DFT results

At the r²SCAN+rVV10 level, FeB-type PtY(210) (space group Pnma, no. 62) shows a surface energy of 1.37 J/m^2. According to r2SCAN meta-GGA, HgTlSe(301) (space group P21/c, no. 14) (remark: perhaps lowered by a distortion) has a surface energy of 0.15 J/m^2.